Calculated properties

MgO (space group Fm-3m) / r2SCAN+rVV10 / hole mass in the lightest direction 2.22 mₑ / hole mass in the heaviest direction 2.22 mₑ / distance from the holes' edge to the other spin's 0.00 eV / holes' distance to the next band at their edge 0.00 eV
Y2GeS (space group No. 141), (001) surface plane / r²SCAN / work function 3.77 eV